Simulation summary

A surface O atom (bonded to H and 2 Al, and to Mg of the adsorbate; donating an H bond to O; 1.3 Å below the adsorbate-free surface's top heavy atom) beside intact adsorbed MgCp2 on amorphous Al₂O₃ with 7.2 OH groups/nm² (coverage 0.90 × 10¹⁴ cm⁻²) was studied in PBEsol ΔSCF on r²SCAN+rVV10 geometries (remark: its lab check passed, but had no case like this; one small patch, and a learned potential made the glass; the surface is metastable, as it has a lower form; partly dissociated, with a bond stretched by over 18%; a bond of the surface opens), where its O 1s binding energy (referenced to the vacuum level of the adsorbate-free surface, calibrated to one measured line) equals 537.30 eV and its E_B(O 1s) − E_B(substrate O 1s) equals 1.26 eV. Within DFT (r2SCAN), a Zn atom (bonded to 4 O; to 5 O without the defect; 2.54 Å from the defect) at an O vacancy holding one H (charge +1; as H on metal; the missing O was bonded to 2 In, 1 Ga and 1 Zn; nearest metals In at 2.0 Å, In at 2.2 Å, Zn at 2.5 Å, Ga at 2.8 Å and Zn at 3.6 Å) in amorphous InGaZnO_x (In/Ga/Zn molar ratio 5/1/3) (remark: such values missed their lab check; a learned potential made the glass; the structure isn't a minimum in HSE06) is found to have a ⁶⁷Zn NQCC (C_Q) of -20.2 MHz and a quadrupolar asymmetry parameter η_Q of 0.81. Within transition-state theory with Eckart tunneling on PBE0-D3(BJ)//ωB97X-D3(BJ), the gas-phase reaction of Ru(dmbd)(CO)₂ with CH₃CH₂I yielding Ru(C₂H₅)(dmbd)I(CO)₂ via oxidative addition (dmbd: 2,3-dimethylbutadiene) (remark: the same calculation in ωB97M-V missed its lab check on rates; may be far slower at low pressure; backside and radical paths weren't searched) is found to have a log10 k at 100 °C (high-pressure limit, k in cm³ molecule⁻¹ s⁻¹) of -23.2, a log10 k at 200 °C (high-pressure limit, k in cm³ molecule⁻¹ s⁻¹) of -21.7, a log10 k at 300 °C (high-pressure limit, k in cm³ molecule⁻¹ s⁻¹) of -20.7 and a log10 k at 400 °C (high-pressure limit, k in cm³ molecule⁻¹ s⁻¹) of -20.0. An O atom (bonded to 3 In; 2.75 Å from the defect) at an O vacancy holding two H (charge 0; as two H on metals; the missing O was bonded to 4 In; nearest metals In at 1.8 Å, In at 2.4 Å, In at 2.5 Å, In at 3.1 Å and In at 3.7 Å) in In₂O₃ with an amorphous structure was studied in LAK on r²SCAN geometries (remark: such values missed their lab check; a learned potential made the glass), where its C_Q(¹⁷O) equals 4.35 MHz. Mn on Ga's site in β-Ga2O3 [C2/m] (on the Ga site with 6 O neighbours at a mean 2.00 Å, net spin 3 μB at charge +1 and 4 μB at charge 0) was studied in DD-r²SCAN (remark: such values missed their lab check), where its vertical photoluminescence energy for electron capture at charge +1 equals 1.64 eV and its vertical optical transition energy for electron ionization at q = 0 equals 4.33 eV. Within transition-state theory with Eckart tunneling on ωB97M-V//ωB97X-D3(BJ), the gas-phase reaction MoO2Br2 + Si(OH)(NH2)3 → MoO(OSi(NH2)3)(OH)Br2 (second reactant: a molecular model of a silanol on nitride; surface modeled: silicon nitride) (remark: not checked against measurements; another of the model's groups binds in the highest saddle, which may lie too low; part of the path wasn't followed, so the barrier may be higher) is found to have a log10 of the fraction of collisions leading to reaction at 100 °C (high-pressure limit) of -9.0, a log10 of the fraction of collisions leading to reaction at 200 °C (high-pressure limit) of -8.8, a log10 of the fraction of collisions leading to reaction at 300 °C (high-pressure limit) of -8.6 and a log10 of the fraction of collisions leading to reaction at 400 °C (high-pressure limit) of -8.5. A Si atom (bonded to C and 3 Cl) of intact adsorbed Si(nPr)Cl3 on (2×2)-O/Ru(0001) (0.25 ML, hcp hollow) (coverage 0.99 × 10¹⁴ cm⁻²) was studied in PBEsol ΔSCF on r²SCAN+rVV10 geometries (remark: not checked against measurements; at best metastable, as a reacted form is lower), where its core-level Si 2p3/2 binding-energy shift (relative to Si bonded to C and 3 Cl in gaseous Si(nPr)Cl3, after adding the adsorbate-free surface's work function) equals -0.95 eV. Within DFT (r2SCAN), Cr on Ba's site in tetragonal BaTiO3 [P4mm] (remark: the perfect host is probably unstable at 0 K) is found to have an unpaired electron number in the q = +4 state of 0.0, an unpaired electron number in the q = +3 state of 1, an unpaired electron number in the q = +1 state of 3, an unpaired electron number in the q = 0 state of 4, a local magnetic moment on the Cr atom in charge state +3, within its PAW sphere of 1.06 μ_B and a local magnetic moment on the Cr atom in charge state +1, within its PAW sphere of 2.60 μ_B. Within r²SCAN-D4/SMD//B3LYP-D4, the aqueous cleavage of the Si-N bond of SiF3-NHSiH3 (a cluster model of silicon nitride) by water (helped by acetic acid) (plus 3 explicit H2O, etchant conc. 1 M, proceeding associatively on a path other than the lowest found) (remark: this method missed its lab check; rough, as a constrained structure stands in for a saddle; ωB97M-V's Si-N barriers are far below those from measured etch rates) is found to have a maximum Gibbs energy rise from the reactants or any minimum to a later transition state at 25 °C of 25.3 kJ/mol. gas-phase negative ion formation via e⁻ + RhOCl₂ → RhOCl + Cl⁻ was studied in r²SCAN-D4//ωB97X-D3(BJ) (remark: not checked against measurements), where its thermodynamic energy threshold E_thr at 0 K equals -0.36 eV. Within HISS, F on O's site in amorphous In-Ga-Zn oxide (In:Ga:Zn = 1:1:4) (at an O site originally bonded to Zn at 1.97 Å, Zn at 1.97 Å, In at 2.08 Å, In at 2.48 Å) (remark: a learned potential made the glass; not checked against measurements; one site in one model) is found to have an E_c − ε(-/+) of -0.58 eV. Within harmonic transition-state theory on optB88-vdW//rev-vdW-DF2, SiHI₃* decomposition to SiI₃* + H* on the Si termination of C49-TiSi₂(021) in the a < c < b cell setting (remark: the same calculation in rev-vdW-DF2 missed its lab check on barriers; the surface itself rearranges; an adsorbate has partly split) is found to have a 300 °C reverse rate constant per site at unit coverages, log10(k/s⁻¹) of 2.5. C₂H₅* → C₂H₄* + H* on Mo(110) was studied in harmonic transition-state theory on rev-vdW-DF2 (remark: this method missed its lab check on barriers), where its log10 of the forward rate constant in s⁻¹ at 200 °C equals 10.9, its log10 of the forward rate constant in s⁻¹ at 300 °C equals 11.3, its log10 of the forward rate constant in s⁻¹ at 400 °C equals 11.5 and its 300 °C reverse rate constant per site at unit coverages, log10(k/s⁻¹) equals 5.6. the gas-phase dissociative ionization e⁻ + GeMe3(OH) → GeMe3⁺ + OH + 2 e⁻ was studied in r²SCAN-D4//ωB97X-D3(BJ) (remark: not checked against measurements), where its thermodynamic energy threshold E_thr at 0 K equals 10.76 eV. Within LAK, F_O in orthorhombic Hf₀.₅Zr₀.₅O₂ between TiN(111) electrodes with 5.6 extra O per nm² (site bound to 2 Hf and 1 Zr in the o-Hf₀.₅Zr₀.₅O₂ layer, 3.8 Å away from the electrode's terminating plane at interface 1, defect density 6.3 × 10¹³ cm⁻²) (remark: one site in one model; the oxide holds a little charge at the Fermi level; only its sign was checked against measurements) is found to have an electron barrier shift (positive for an increase in effective work function) of -0.10 eV. nickel-doped tetragonal ZrO₂ (space group P42/nmc) with Ni on 3.12% of its cation sites and compensating vacancies on 1.56% of its O sites (cell and ions relaxed to zero stress, single Zr₃₁NiO₆₃ SQS cell) was studied in DFT-LDA (remark: not checked against measurements), where its computed bandgap energy (counting any defect levels) equals 1.21 eV. Within DFT (r2SCAN), an In atom (bonded to 5 O; 2.66 Å from the defect) at interstitial H (charge -1; as a hydroxyl; nearest metals Ga at 2.5 Å, Ga at 2.6 Å, Ga at 2.6 Å, In at 2.7 Å and Ga at 3.4 Å) in amorphous InGaZnO_x (In/Ga/Zn molar ratio 1/2/1) (remark: not checked against measurements; a learned potential made the glass; metals trap two of the electrons, and in HSE06 such forms are almost never as stable as charge +1; includes a lasting rearrangement of the glass; without the cell's charged background, about 0.2 eV higher per unit of positive charge; with the core hole its sign may differ) is found to have a ΔE_B(In 1s, initial state) with respect to the pristine-film In average of -0.11 eV and an initial-state chemical shift of the In 1s XPS binding energy from the same atom's defect-free value of -0.08 eV. A Zn atom (bonded to 5 O; 3.56 Å from the defect) at interstitial H (charge +1; as a hydroxyl; nearest metals In at 2.5 Å, In at 2.7 Å, In at 2.7 Å, Zn at 2.8 Å and Zn at 3.0 Å) in amorphous InGaZnO_x (In/Ga/Zn molar ratio 5/1/6) was studied in LAK on r²SCAN geometries (remark: such values missed their lab check; a learned potential made the glass), where its ⁶⁷Zn NQCC (C_Q) equals 14.7 MHz. Within rev-vdW-DF2, atomic H on the Si-terminated tetragonal WSi2(112) surface (1.2 H/nm², most stable site) is found to have a lowest of the three vibrational frequencies of H (host atoms fixed) of 508 cm-1, a ν_mid(H) (middle of 3 modes, fixed host) of 594 cm-1 and a H local vibrational mode (LVM) frequency, highest of three, host frozen of 2013 cm-1. Within r²SCAN+rVV10, the reaction MoF6 → MoF5* + F* at a full inhibitor layer of 3-hexyne (bound by hexyne → C6H9* + ½ H2; 2.8 per nm²), less one molecule per cell, on bare TiN(100) (1.78 nm² cell) (remark: an unconfirmed saddle; its electronic state is in doubt) is found to have a Mo–F distance of the forming or breaking bond in the activated complex of 2.78 Å and a F–Ti distance of the forming or breaking bond in the activated complex of 1.94 Å. Within DFT (r2SCAN), a Ga atom (neighbours O at 1.87, 1.92, 1.98 and 2.00 Å; H at 1.68 Å; nearest metal Ga at 2.95 Å; 1.68 Å from the defect) at an O vacancy holding two H (charge 0; as two H on metals; the missing O was bonded to 1 In and 3 Ga; nearest metals Ga at 2.1 Å, Ga at 2.1 Å, In at 2.3 Å, Ga at 2.8 Å and In at 3.5 Å) in amorphous In-Ga mixed oxide with a molar In-to-Ga ratio of 1:5 (remark: not checked against measurements; a learned potential made the glass; with the core hole its sign may differ) is found to have a ΔE_B(Ga 1s, initial state) with respect to the pristine-film Ga average of -0.07 eV and an initial-state chemical shift of the Ga 1s XPS binding energy from the same atom's defect-free value of -0.20 eV. Within r²SCAN+rVV10, the reaction Hf-O + HF → Hf-F + H-O of one molecule with one Hf-O bond in amorphous-phase HfAl₂O₅ (at one 2.01 Å bond picked for a low transition state, with the attacked Hf bonded to 6 O, and the leaving O to 2 Al and 1 Hf at angles of 107° and 136° to the bond, in the product) (remark: a learned potential made the glass; other bonds change too; the molecule falls apart with no barrier; the attacked bond doesn't fully break) is found to have a net charge on the attacked Hf by Bader partitioning of 2.67 e, a Bader charge on the leaving O atom of -1.50 e, a QTAIM charge of the molecule's F atom of -0.78 e and a Bader effective charge of the H atom that undergoes transfer of 0.68 e. (La, Al) co-substituted perovskite SrTiO₃ (3 La on Sr sites and 3 Al on Ti sites per 8 formula units) (single SQS, zero stress, space group P1, pseudocubic axes with a ≤ b ≤ c) was studied in PBEsol on r²SCAN+rVV10 geometries (remark: not checked against measurements), where its mean O Born charge Z* parallel to a equals -2.83 e, its bb component of the Born effective charge tensor averaged over O sites equals -2.87 e and its mean oxygen Born dynamical charge along c equals -2.83 e. Within HSEsol, F on O's site next to Li on Zn's site in InGaZnO4 [P2/m] (with its cations ordered, in its lowest form at each charge) (remark: not checked against measurements) is found to have a relaxation volume in charge state +2 with the Fermi level at the valence band maximum of 5.7 Å3 and a charge-state +2 relaxation volume, Fermi level pinned to the conduction band edge of 13.0 Å3. Within B2GP-PLYP-D3(BJ)//ωB97X-D3(BJ), e + IrHCl₃ → H + IrCl₃+ + 2e (dissociative ionization, gas phase) (remark: not checked against measurements; a ground state's spin is unsure) is found to have a thermodynamic energy threshold E_thr at 0 K of 11.90 eV. Within DFT (r2SCAN), niobium [#229] (under uniaxial tension along [100], all other stress components relaxed) (remark: past the first instability in r2SCAN) is found to have an effective elastic modulus of the slowest sound wave at tensile strain ε = 7.5% of -12.5 GPa, an effective elastic modulus of the slowest sound wave at tensile strain ε = 10% of -24.6 GPa and an effective elastic modulus of the slowest sound wave at tensile strain ε = 17.5% of -51.0 GPa. O-substitutional Bi in freestanding ML BiOCl was studied in rev-vdW-DF2 (remark: such values missed their lab check), where its ε(2-/-) − E_v equals 3.37 eV, its E_c − ε(2-/-) equals -0.61 eV and its defect level ε(-1/-2) with respect to the vacuum level equals -4.29 eV. gaseous Si(NMe2)(OMe) (name: (dimethylamido)(methoxo)silicon) was studied in ωB97X-D3(BJ), where its Si–N distance equals 1.709 Å, its Si–O distance equals 1.664 Å and its nitrogen–silicon–oxygen angle equals 100 °. The reaction PH3(g) → PH2* + H* (dissociative adsorption) at neighbouring atoms of two dimers in one row (bare Ge and bare Ge) on 2×1 reconstruction of the clean Ge(001) surface (2.56 nm² surface cell) was studied in rev-vdW-DF2//r²SCAN+rVV10 (remark: not checked against measurements), where its adsorption energy before reaction (negative if bound) equals -0.83 eV and its reaction energy from separated reactants to product equals -1.01 eV. A Si atom (bonded to 1 H at 1.57 Å and 3 Si at 2.39 to 2.44 Å; bonded to the added H; 1.5 Å into the Si from the interface) at interstitial H (charge -1; 0.7 Å into the Si from the interface) in a stack of Si₄O₅N₂/Si(001) was studied in HSE06 ΔSCF (remark: atoms' shifts narrowly missed their lab check; one small model of the interface; the frozen core made Si's shifts 12% too large in test molecules), where its Si 2p BE shift (zero at the mean line inside defect-free Si) equals -0.27 eV. The reaction O-H* + WF6 → O-WF5* + HF at a full inhibitor layer of (dimethylamino)trimethylsilane (bound by SiMe3(NMe2) + H* → SiC3H9* + C2H7N; 2.8 per nm²), less one molecule per cell, on amorphous SiO₂ with 4.1 OH/nm² (1.45 nm² supercell) was studied in HSE06-D3(BJ)//r²SCAN+rVV10 (remark: not checked against measurements; one patch of a glass that a learned potential made; the slab has a lower form), where its TS energy relative to separated reactants equals 0.70 eV, its reaction barrier from the adsorbed state equals 1.17 eV, its increase in TS energy caused by the inhibitor, relative to the uninhibited surface, each at its best site equals 0.62 eV, its E(adsorbed products) − E(separated reactants) equals 0.14 eV and its reaction energy from the separated reactants to the separated products equals 0.03 eV. Within transition-state theory on r²SCAN+rVV10 (no better than guessing on published processes), the initial uptake of tetrakis(dimethylamido)hafnium with no inhibitor on bare W(110) vs. a-HfO₂ (6.7 OH/nm²) (partial pressure of the precursor: 10 Pa) (remark: this method missed its lab check on sticking probabilities; first steps on ideal surfaces, not a film's selectivity; one patch of a glass that a learned potential made; this approach missed its lab check on selectivity; uptake on W(110) may be too high) is found to have a log10 uptake rate on W(110) minus log10 uptake rate on HfO₂ at 150 °C of 0.0, a log10 uptake rate on W(110) minus log10 uptake rate on HfO₂ at 250 °C of 0.0 and a log10 uptake rate on W(110) minus log10 uptake rate on HfO₂ at 350 °C of 0.0.